reduced-density amorphous InGaZnO4 (ρ = 5.24 g cm⁻³), In atom (neighbours O at 2.01, 2.06, 2.06 and 2.15 Å; nearest metal Zn at 3.00 Å; 5.1 Å from the defect) at an O vacancy (charge +1; the missing O was bonded to 2 Ga and 2 Zn; nearest metals Ga at 1.7 Å, Ga at 1.9 Å, Zn at 2.5 Å, Zn at 3.3 Å and Zn at 3.7 Å) | r²SCAN (remark: a learned potential made the glass; this form is never the stable one in HSE06) | Ns↑ − Ns↓ in the atom's PAW sphere 0.005 electrons | atomic p spin population (PAW sphere) 0.005 electrons | d-orbital spin population in the atom's PAW sphere 0.001 electrons
amorphous InGaZnO_x (In/Ga/Zn molar ratio 1/1/2), O atom (neighbours Ga at 1.91 Å (which has 4 O), Zn at 1.93 Å (3 O), Zn at 2.17 Å (4 O), In at 2.58 Å (6 O); 2.42 Å from the defect) at interstitial H (charge 0; as H on metal; nearest metals Zn at 1.8 Å, Zn at 1.8 Å, Ga at 2.5 Å, Zn at 2.9 Å and Zn at 3.0 Å) | LAK on r²SCAN geometries (remark: a learned potential made the glass; the structure isn't a minimum in HSE06; this form is never the stable one in HSE06) | Ns↑ − Ns↓ in the atom's PAW sphere 0.004 electrons | atomic p spin population (PAW sphere) 0.098 electrons
non-crystalline Ga2O3, Ga atom (neighbours O at 1.80, 1.82, 1.83 and 1.87 Å; nearest metal Ga at 2.96 Å; 3.23 Å from the defect) at an O vacancy (charge +1; the missing O was bonded to 3 Ga; nearest metals Ga at 1.5 Å, Ga at 1.8 Å, Ga at 2.3 Å, Ga at 3.2 Å and Ga at 3.3 Å) | r²SCAN (remark: a learned potential made the glass; this form is never the stable one in HSE06) | Ns↑ − Ns↓ in the atom's PAW sphere -0.002 electrons | atomic p spin population (PAW sphere) -0.003 electrons | d-orbital spin population in the atom's PAW sphere 0.000 electrons
amorphous InGaZnO_x (In/Ga/Zn molar ratio 4/1/1), O atom (neighbours Ga at 1.84 Å (which has 3 O), Zn at 2.00 Å (4 O), Zn at 2.03 Å (4 O), Zn at 2.20 Å (4 O); 2.6 Å from the defect) at an O vacancy (charge +1; the missing O was bonded to 1 In, 1 Ga and 2 Zn; nearest metals Ga at 1.7 Å, Zn at 2.3 Å, In at 2.4 Å, Zn at 2.5 Å and Zn at 3.3 Å) | LAK on r²SCAN geometries (remark: a learned potential made the glass; it may ionize in a larger cell; this form is never the stable one in HSE06) | Ns↑ − Ns↓ in the atom's PAW sphere 0.005 electrons | atomic p spin population (PAW sphere) 0.050 electrons
amorphous InGaZnO_x (In/Ga/Zn molar ratio 1/3/2), O atom (neighbours Ga at 1.81 Å (which has 4 O), Ga at 1.82 Å (3 O), In at 2.20 Å (6 O); 2.49 Å from the defect) at an O vacancy (charge +1; the missing O was bonded to 1 In and 2 Ga; nearest metals Ga at 1.8 Å, Ga at 1.9 Å, In at 2.7 Å, Zn at 3.4 Å and In at 3.5 Å) | r²SCAN (remark: a learned potential made the glass; this form is never the stable one in HSE06) | Ns↑ − Ns↓ in the atom's PAW sphere 0.005 electrons | atomic p spin population (PAW sphere) 0.054 electrons
a-In-Ga-O (cation ratio In:Ga = 3:1), O atom (neighbours Ga at 1.89 Å (which has 3 O), In at 2.17 Å (5 O), In at 2.24 Å (6 O), In at 2.26 Å (6 O); 2.8 Å from the defect) at an O vacancy (charge +1; the missing O was bonded to 2 In and 2 Ga; nearest metals Ga at 1.8 Å, Ga at 2.2 Å, In at 2.5 Å, In at 2.6 Å and In at 3.6 Å) | HSE06 on r²SCAN geometries (remark: a learned potential made the glass; it may ionize in a larger cell; this form is never the stable one in HSE06) | Ns↑ − Ns↓ in the atom's PAW sphere 0.007 electrons | atomic p spin population (PAW sphere) 0.035 electrons
a-In-Zn-O (cation ratio In:Zn = 2:1), O atom (neighbours In at 2.08 Å (which has 3 O), In at 2.12 Å (5 O), In at 2.29 Å (6 O); 2.53 Å from the defect) at an O vacancy (charge +1; the missing O was bonded to 4 In; nearest metals In at 1.7 Å, In at 2.4 Å, In at 2.5 Å, In at 2.8 Å and Zn at 3.6 Å) | HSE06 on r²SCAN geometries (remark: a learned potential made the glass; it may ionize in a larger cell; this form is never the stable one in HSE06) | Ns↑ − Ns↓ in the atom's PAW sphere 0.004 electrons | atomic p spin population (PAW sphere) 0.063 electrons
amorphous Ga-Zn oxide (Ga:Zn = 1:2), O atom (neighbours Ga at 1.87 Å (which has 3 O), Zn at 1.94 Å (4 O), Zn at 1.98 Å (4 O), Zn at 2.21 Å (4 O); 3.04 Å from the defect) at an O vacancy (charge +1; the missing O was bonded to 2 Ga and 1 Zn; nearest metals Ga at 1.7 Å, Zn at 1.9 Å, Zn at 2.5 Å, Ga at 3.2 Å and Zn at 3.6 Å) | r²SCAN (remark: a learned potential made the glass; this form is never the stable one in HSE06) | Ns↑ − Ns↓ in the atom's PAW sphere 0.005 electrons | atomic p spin population (PAW sphere) 0.050 electrons
amorphous In-Ga-Zn oxide (In:Ga:Zn = 1:2:1), H atom (neighbours Zn at 1.70 Å (which has 4 O); nearest O at 2.33 and 2.47 Å) with the most spin in its sphere at interstitial H (charge 0; as H on metal; nearest metals Zn at 1.7 Å, Ga at 2.5 Å, Ga at 2.8 Å, Ga at 2.9 Å and In at 2.9 Å) | LAK on r²SCAN geometries (remark: a learned potential made the glass; this form is never the stable one in HSE06) | Ns↑ − Ns↓ in the atom's PAW sphere 0.262 electrons
a-Ga-Zn-O (cation ratio Ga:Zn = 2:1), Ga atom (neighbours O at 1.82, 1.85, 1.89 and 1.96 Å; nearest metal Zn at 2.87 Å; 1.78 Å from the defect) at an O vacancy (charge +1; the missing O was bonded to 3 Ga; nearest metals Ga at 1.6 Å, Ga at 1.8 Å, Ga at 1.9 Å, Ga at 3.3 Å and Zn at 3.5 Å) | LAK on r²SCAN geometries (remark: a learned potential made the glass; it may ionize in a larger cell; this form is never the stable one in HSE06) | Ns↑ − Ns↓ in the atom's PAW sphere 0.006 electrons | atomic p spin population (PAW sphere) 0.000 electrons | d-orbital spin population in the atom's PAW sphere 0.001 electrons
a-Ga-Zn-O (cation ratio Ga:Zn = 1:1), Ga atom (neighbours O at 1.82, 1.88 and 1.89 Å; nearest metal Zn at 3.16 Å; 1.81 Å from the defect) with the most spin in its sphere at an O vacancy (charge +1; the missing O was bonded to 2 Ga and 1 Zn; nearest metals Ga at 1.8 Å, Zn at 2.1 Å, Ga at 2.6 Å, Zn at 3.2 Å and Ga at 3.5 Å) | r²SCAN (remark: a learned potential made the glass; this form is never the stable one in HSE06) | Ns↑ − Ns↓ in the atom's PAW sphere 0.117 electrons | atomic p spin population (PAW sphere) 0.116 electrons | d-orbital spin population in the atom's PAW sphere 0.005 electrons
amorphous InGaZnO_x (In/Ga/Zn molar ratio 5/1/6), O atom (neighbours Ga at 1.80 Å (which has 3 O), Zn at 2.10 Å (4 O), In at 2.32 Å (6 O), In at 2.34 Å (6 O); 2.58 Å from the defect) at an O vacancy (charge +1; the missing O was bonded to 1 In, 1 Ga and 2 Zn; nearest metals Ga at 1.7 Å, Zn at 1.8 Å, Zn at 2.0 Å, In at 2.6 Å and Zn at 3.3 Å) | r²SCAN (remark: a learned potential made the glass; this form is never the stable one in HSE06) | Ns↑ − Ns↓ in the atom's PAW sphere 0.003 electrons | atomic p spin population (PAW sphere) 0.051 electrons
a-In-Ga-O (cation ratio In:Ga = 1:1), In atom (neighbours O at 2.10, 2.15, 2.16, 2.17 and 2.23 Å; nearest metal In at 3.23 Å; 5.01 Å from the defect) at interstitial H (charge 0; as a hydroxyl; nearest metals Ga at 2.4 Å, Ga at 2.6 Å, In at 2.7 Å, In at 2.8 Å and Ga at 2.8 Å) | HSE06 on r²SCAN geometries (remark: a learned potential made the glass; this form is never the stable one in HSE06) | Ns↑ − Ns↓ in the atom's PAW sphere 0.002 electrons | atomic p spin population (PAW sphere) -0.001 electrons | d-orbital spin population in the atom's PAW sphere 0.001 electrons
amorphous InGaZnO_x (In/Ga/Zn molar ratio 1/3/6), H atom (neighbours Zn at 1.82 Å (which has 3 O), Ga at 1.85 Å (4 O), In at 2.05 Å (5 O); nearest O at 2.44 and 2.51 Å) at an O vacancy holding one H (charge 0; as H on metal; the missing O was bonded to 1 In, 1 Ga and 2 Zn; nearest metals Zn at 1.7 Å, Zn at 1.9 Å, Ga at 2.2 Å, In at 2.3 Å and Zn at 2.8 Å) | r²SCAN (remark: a learned potential made the glass; it may ionize in a larger cell; this form is never the stable one in HSE06) | Ns↑ − Ns↓ in the atom's PAW sphere 0.028 electrons
amorphous InGaZnO_x (In/Ga/Zn molar ratio 2/1/2), Zn atom (neighbours O at 1.93, 1.96 and 2.01 Å; nearest metal Zn at 2.81 Å; 1.47 Å from the defect) with the most spin in its sphere at an O vacancy (charge +1; the missing O was bonded to 1 In and 3 Zn; nearest metals Zn at 1.5 Å, Zn at 2.1 Å, In at 2.5 Å, Zn at 3.5 Å and Ga at 3.6 Å) | HSE06 on r²SCAN geometries (remark: a learned potential made the glass; it may ionize in a larger cell; this form is never the stable one in HSE06) | Ns↑ − Ns↓ in the atom's PAW sphere 0.090 electrons | atomic p spin population (PAW sphere) 0.069 electrons | d-orbital spin population in the atom's PAW sphere -0.007 electrons
amorphous InGaZnO_x (In/Ga/Zn molar ratio 10/1/1), O atom (neighbours In at 2.14 Å (which has 6 O), Zn at 2.15 Å (5 O), In at 2.17 Å (6 O), In at 2.18 Å (4 O); 2.97 Å from the defect) at an O vacancy holding one H (charge 0; as H on metal; the missing O was bonded to 4 In; nearest metals In at 1.9 Å, In at 2.3 Å, Zn at 2.6 Å, In at 2.8 Å and In at 2.9 Å) | HSE06 on r²SCAN geometries (remark: a learned potential made the glass; it may ionize in a larger cell; this form is never the stable one in HSE06) | Ns↑ − Ns↓ in the atom's PAW sphere 0.005 electrons | atomic p spin population (PAW sphere) 0.059 electrons
amorphous InGaZnO_x (In/Ga/Zn molar ratio 2/1/1), O atom (neighbours Ga at 1.85 Å (which has 4 O), Ga at 1.89 Å (4 O), In at 2.40 Å (6 O); 2.05 Å from the defect) at an O vacancy (charge +1; the missing O was bonded to 1 In, 1 Ga and 1 Zn; nearest metals Zn at 1.7 Å, Ga at 2.0 Å, In at 2.2 Å, Ga at 2.8 Å and Zn at 3.5 Å) | HSE06 on r²SCAN geometries (remark: a learned potential made the glass; it may ionize in a larger cell; this form is never the stable one in HSE06) | Ns↑ − Ns↓ in the atom's PAW sphere 0.005 electrons | atomic p spin population (PAW sphere) 0.039 electrons
a-Ga-Zn-O (cation ratio Ga:Zn = 1:5), Zn atom (neighbours O at 1.91, 1.98 and 2.00 Å; nearest metal Zn at 2.84 Å; 2.47 Å from the defect) at an O vacancy (charge +1; the missing O was bonded to 4 Zn; nearest metals Zn at 1.8 Å, Zn at 2.1 Å, Zn at 2.3 Å, Zn at 2.5 Å and Zn at 3.4 Å) | HSE06 on r²SCAN geometries (remark: a learned potential made the glass; this form is never the stable one in HSE06) | Ns↑ − Ns↓ in the atom's PAW sphere 0.019 electrons | atomic p spin population (PAW sphere) 0.023 electrons | d-orbital spin population in the atom's PAW sphere 0.013 electrons
a-In-Zn-O (cation ratio In:Zn = 1:5), H atom (neighbours Zn at 1.64 Å (which has 4 O), Zn at 1.78 Å (3 O); nearest O at 2.18 and 2.37 Å) with the most spin in its sphere at interstitial H (charge 0; as H on metal; nearest metals Zn at 1.6 Å, Zn at 1.8 Å, In at 2.7 Å, Zn at 2.9 Å and Zn at 2.9 Å) | HSE06 on r²SCAN geometries (remark: a learned potential made the glass; the structure isn't a minimum in HSE06; this form is never the stable one in HSE06) | Ns↑ − Ns↓ in the atom's PAW sphere 0.203 electrons
a-In-Ga-O (cation ratio In:Ga = 1:5), O atom (neighbours Ga at 1.81 Å (which has 3 O), Ga at 1.89 Å (4 O), In at 2.36 Å (6 O); 2.26 Å from the defect) at an O vacancy (charge +1; the missing O was bonded to 3 Ga; nearest metals Ga at 1.7 Å, Ga at 1.9 Å, Ga at 2.3 Å, In at 3.5 Å and Ga at 3.7 Å) | r²SCAN (remark: a learned potential made the glass; this form is never the stable one in HSE06) | Ns↑ − Ns↓ in the atom's PAW sphere 0.004 electrons | atomic p spin population (PAW sphere) 0.085 electrons
amorphous InGaZnO_x (In/Ga/Zn molar ratio 3/1/1), In atom (neighbours O at 2.10, 2.11, 2.19, 2.21, 2.22 and 2.33 Å; nearest metal In at 3.00 Å; 3.0 Å from the defect) at interstitial H (charge 0; as H on metal; nearest metals Zn at 1.7 Å, Zn at 2.0 Å, In at 2.9 Å, In at 3.0 Å and In at 3.2 Å) | HSE06 on r²SCAN geometries (remark: a learned potential made the glass; the structure isn't a minimum in HSE06; this form is never the stable one in HSE06) | Ns↑ − Ns↓ in the atom's PAW sphere -0.002 electrons | atomic p spin population (PAW sphere) -0.002 electrons | d-orbital spin population in the atom's PAW sphere 0.000 electrons
a-In-Zn-O (cation ratio In:Zn = 1:1), Zn atom (neighbours O at 1.87, 1.90, 2.11 and 2.37 Å; nearest metal In at 3.15 Å; 1.92 Å from the defect) at an O vacancy (charge +1; the missing O was bonded to 1 In and 3 Zn; nearest metals In at 1.8 Å, Zn at 1.9 Å, Zn at 2.2 Å, Zn at 2.6 Å and Zn at 3.3 Å) | r²SCAN (remark: a learned potential made the glass; it may ionize in a larger cell; this form is never the stable one in HSE06) | Ns↑ − Ns↓ in the atom's PAW sphere 0.003 electrons | atomic p spin population (PAW sphere) 0.010 electrons | d-orbital spin population in the atom's PAW sphere 0.012 electrons
non-crystalline In2O3, In atom (neighbours O at 2.05, 2.13, 2.13, 2.28 and 2.28 Å; nearest metal In at 3.21 Å; 5.41 Å from the defect) at an O vacancy (charge +1; the missing O was bonded to 3 In; nearest metals In at 1.9 Å, In at 2.0 Å, In at 2.9 Å, In at 3.6 Å and In at 3.7 Å) | LAK on r²SCAN geometries (remark: a learned potential made the glass; it may ionize in a larger cell; this form is never the stable one in HSE06) | Ns↑ − Ns↓ in the atom's PAW sphere 0.002 electrons | atomic p spin population (PAW sphere) 0.001 electrons | d-orbital spin population in the atom's PAW sphere 0.000 electrons
a-Ga-Zn-O (cation ratio Ga:Zn = 5:1), Ga atom (neighbours O at 1.88, 1.88, 1.92, 1.93 and 2.14 Å; nearest metal Ga at 2.85 Å; 4.86 Å from the defect) at an O vacancy (charge +1; the missing O was bonded to 3 Ga; nearest metals Ga at 1.6 Å, Ga at 2.3 Å, Ga at 2.5 Å, Ga at 2.9 Å and Ga at 3.3 Å) | HSE06 on r²SCAN geometries (remark: a learned potential made the glass; it may ionize in a larger cell; this form is never the stable one in HSE06) | Ns↑ − Ns↓ in the atom's PAW sphere 0.003 electrons | atomic p spin population (PAW sphere) 0.001 electrons | d-orbital spin population in the atom's PAW sphere 0.001 electrons